DFT results

Task: estimate the r2SCAN+rVV10 result for the ordered Ta₀.₆Nb₀.₄ (001) surface in C2/m, monoclinic (5.1 Å thick).
Answer: electronic DOS in a window of about ±0.2 eV centered on the Fermi energy 0.957 states/eV per atom

Q: What does PET-OMat-S (machine-learned potential) give for Pt₆CoNiGe₄Si₄ in Cm, monoclinic?
A: The shear modulus (VRH average) is 55.86 GPa, the Hill Young's modulus EH is 149.9 GPa, the highest phonon frequency at q = 0 for the cell used in the calculation is 414.0 cm⁻¹ and the mixing enthalpy with respect to Pm Pt₃NiGe₂Si₂ and Pm Pt₃CoGe₂Si₂ is 0.617 meV per atom.

Q: What does PW91 give for the PbSnSTe (11-20) surface in R3m, rhombohedral (6.6 Å thick)?
A: The calculated lowest direct band-gap energy E_dir is 0.707 eV.

Q: What does PBEsol give for SrCaTiRuO₆ in Pmmm, orthorhombic?
A: The magnetic moment is 0.01 μB per atom.

Task: estimate the r²SCAN result for HfTi3N2 in Amm2.
Answer: electronic DOS in a window of about ±0.4 eV centered on the Fermi energy 0.459 states/eV per atom

Task: estimate the PBEsol result for ordered Zr₀.₅Ti₀.₅N in Pmmn, orthorhombic.
Answer: electronic DOS in a window of about ±0.2 eV centered on the Fermi energy 0.375 states/eV per atom

Task: estimate the PBEsol result for a chlorine atom occupying an oxygen lattice site (next to 1 Cr and 2 Mn) in CrMnO₄ in Cmmm, orthorhombic (1-in-16 replacement).
Answer: electronic DOS in a window of about ±0.4 eV centered on the Fermi energy 0.353 states/eV per atom, spin polarization near EF -68.69 %, net spin magnetisation per cell 2.943 μB and highest spin moment of any atom 2.141 μB

Task: estimate the r²SCAN result for an isolated sheet of SnSeTe.
Answer: electronic DOS in a window of about ±0.4 eV centered on the Fermi energy 0.225 states/eV per atom

Q: What does PBEsol give for the ordered Na₀.₅Li₀.₅VO₃ (001) surface in C2/c, monoclinic (8.0 Å thick)?
A: The calculated lowest direct band-gap energy E_dir is 3.089 eV.

Task: estimate the PBEsol result for ZrNbN₂ in P-6m2, hexagonal.
Answer: V/N 11.0 A^3/atom

Task: estimate the HSE06@PBE result for Na3As-type Na₃Sb.
Answer: calculated largest spacing between adjacent energy levels near the Fermi level 1.018 eV and calculated electronic gap between occupied and empty levels 1.018 eV
When it is measured, the band gap is 1.1 eV (hexagonal, Na3As type, n-type).

Task: estimate the LDA result for the Ag (001) surface in Fm-3m, cubic (12.4 Å thick) (remark: doubtful: it includes the strain energy of another functional's geometry).
Answer: surface energy per unit area 1.23 J/m2
In the lab, Ag (Fm-3m) shows a mean surface energy of 1.14 J/m².

Q: What does LDA give for ordered In₀.₇₅Al₀.₂₅P₀.₇₅Sb₀.₁₂₅As₀.₁₂₅ in Cm, monoclinic (remark: doubtful: it includes the strain energy of another functional's geometry)?
A: The formation enthalpy is -0.26 eV per atom.

Task: estimate the PBEsol result for a neutral tin vacancy (next to 2 Si and 2 Sn) in Si₃GeSn₂ in Imm2, orthorhombic (30-atom cell, μi = μi(pure element)) (remark: doubtful: it includes the strain energy of another functional's geometry).
Answer: E_form 1.15 eV

Task: estimate the LDA result for an isolated sheet of VSnS₃Se in Cm, monoclinic (1 layer thick).
Answer: electronic DOS in a window of about ±0.2 eV centered on the Fermi energy 0.473 states/eV per atom, spin polarization near EF 44.40 % and highest spin moment of any atom 0.982 μB

Q: What does PBE0 give for HfO₂ in Pca2₁, orthorhombic?
A: The calculated largest spacing between adjacent energy levels near the Fermi level is 6.850 eV and the calculated electronic gap between occupied and empty levels is 6.850 eV.
Experiment gives HfO2 (monoclinic, P21/c) a band gap of 5.8 eV.